crystal & symmetry & case & functional & remark & result \\
\hline
W4Se5Te3 & Cm & P substituting for Se (site 2 of 5), 20% P & DFT (LDA) & - & theoretical width of the largest electronic gap close to E_F 0.263 eV; theoretical E_gap (HOMO-LUMO) 0.000 eV \\
In8Se7S & R3m, rhombohedral & - & rev-vdW-DF2 & - & average volume per atom 30 A^3/atom \\
hafnium vanadium telluride (Hf3VTe8) & R-3m, rhombohedral & - & rev-vdW-DF2 & - & ΔE_f -0.6 eV/atom \\
rhodium niobium oxide (RhNbO4) & P2/c, monoclinic & (0 1 0) face, 5.7 Å thin film & HISS & - & CBM depth below vacuum 5.2 eV \\
TaB2 (tantalum diboride) & P-3m1, trigonal & zinc dopant on a tantalum site (Zn_{Ta}), sublattice concentration 1/18 & r2SCAN+rVV10 & - & DOS within ~0.4 eV of E_F 0.293 states/eV per atom \\
Al2In2PAsSb2 & Amm2, orthorhombic & - & DFT (r2SCAN) & - & theoretical E_g 0.5 eV \\
Mg-Ti-Ni compound MgTi5Ni6 & C2/m, monoclinic & neutral magnesium-on-titanium antisite defect (Mg_{Ti}) (site 3 of 3), 24 atoms per supercell & DFT (r2SCAN) & - & displacement d_max of the most displaced host atom 0.228 Å \\
magnesium tin oxide (MgSnO2) & Aem2, orthorhombic & neutral interstitial fluorine (F_{i}), relative to the pure elements, supercell of 32 atoms & rVV10 & - & formation energy E_f -1.9 eV \\
potassium aluminum sulfide (KAlS2) & C2/c, monoclinic & - & hybrid DFT (HSE06) & - & median optical transition energy 8.530 eV \\
gallium nitride (Ga13N2) & R-3m, rhombohedral & - & DFT (r2SCAN) & - & bulk modulus B_0 75 GPa \\
Y2IrNi & Fm-3m & (110) surface, 7.1 Å film & hybrid DFT (HSE06) & - & DOS within ~0.2 eV of E_F 0.561 states/eV per atom \\
MgVO3 & Cmcm & - & hybrid DFT (HSE06) & - & ΔE_f -2.8 eV/atom \\
Co-Ga-Al compound Co5Ga4Al & P4/mmm, tetragonal & (1 1 0) face, 8.0 Å thin film & HSEsol & doubtful: it includes the strain energy of another functional's geometry & surface energy 2.2 J/m^2 \\
La-Ru-Ir-Pt compound La8RuIrPt2 & P2/m, monoclinic & gold dopant on a platinum site (Au_{Pt}), sublattice concentration 1/8 & DFT-PBEsol & - & substitutional energy 1.0 eV \\
H2CuSe2O6 & P21/c, monoclinic & aluminum dopant on a copper site (Al_{Cu}), sublattice concentration 1/4 & DFT (r2SCAN) & not the ground state; doubtful & total spin moment m_s of the cell 2 μB \\
Mg-Hf-Cu-Zn compound MgHfCuZn & F-43m, cubic & neutral hafnium-on-copper antisite defect (Hf_{Cu}), 32 atoms per supercell & mBEEF & - & DOS within ~0.4 eV of E_F 0.434 states/eV per atom \\